Computed values

## Ta2N in P-31m, Ge migration by the vacancy mechanism, on Ta's site, paired with a vacancy of Ta
RPBE on r2SCAN geometries results
remark: not checked against measurements
solute–vacancy binding energy (positive = attractive): 1.05 eV

## Pd2Si (palladium silicide) in P-62m, vacancy-assisted Zr migration, occupying the Pd lattice site, associated with a missing Pd atom
PBEsol on r2SCAN geometries results
remark: not checked against measurements; the whole cell distorts, so it may depend on the cell's size
solute–vacancy binding energy (positive = attractive): 0.14 eV

## NbN (niobium mononitride) in P-6m2, vacancy-assisted Be migration, occupying the N lattice site, associated with a missing N atom
RPBE on r2SCAN geometries results
remark: not checked against measurements
solute–vacancy binding energy (positive = attractive): 0.42 eV

## AlSc in Pm-3m, vacancy-assisted Si migration, occupying the Al lattice site, associated with a missing Al atom
optB86b-vdW on r2SCAN geometries results
remark: not checked against measurements
solute–vacancy binding energy (positive = attractive): 0.28 eV

## MoC (molybdenum monocarbide) in P-6m2, vacancy-assisted Ag migration, occupying the C lattice site, associated with a missing C atom
RPBE on r2SCAN geometries results
remark: not checked against measurements; the host rearranges differently round the pair and the lone vacancy
solute–vacancy binding energy (positive = attractive): 0.68 eV

## TiSi2 in Cmcm, Au migration by the vacancy mechanism, on Si's site, paired with a vacancy of Si, axes a < c < b
RPBE on r2SCAN geometries results
remark: not checked against measurements
solute–vacancy binding energy (positive = attractive): -0.15 eV

## Ni2Al3 in P-3m1, Ta migration by the vacancy mechanism, on Ni's site, paired with a vacancy of Ni
optB86b-vdW on r2SCAN geometries results
remark: not checked against measurements; may not be converged with the cell's size
solute–vacancy binding energy (positive = attractive): 1.32 eV

## WSi2 (tungsten disilicide) in I4/mmm, vacancy-assisted Os migration, occupying the W lattice site, associated with a missing W atom
RPBE on r2SCAN geometries results
remark: not checked against measurements; may not be converged with the cell's size
solute–vacancy binding energy (positive = attractive): 0.26 eV

## RuSi (ruthenium monosilicide) in Pm-3m, vacancy-assisted Al migration, occupying the Si lattice site, associated with a missing Si atom
r2SCAN results
remark: not checked against measurements
solute–vacancy binding energy (positive = attractive): -0.15 eV

## ZrSi2 in Cmcm, Rh migration by the vacancy mechanism, on Si's site, paired with a vacancy of Si, axes c < a < b
r2SCAN results
remark: not checked against measurements
solute–vacancy binding energy (positive = attractive): -0.29 eV

## AlIr in Pm-3m, vacancy-assisted K migration, occupying the Ir lattice site, associated with a missing Ir atom
RPBE on r2SCAN geometries results
remark: not checked against measurements
solute–vacancy binding energy (positive = attractive): 0.09 eV

## NiSi2 (nickel disilicide) in Fm-3m, vacancy-assisted Ti migration, occupying the Ni lattice site, associated with a missing Ni atom
r2SCAN results
remark: not checked against measurements
solute–vacancy binding energy (positive = attractive): 0.58 eV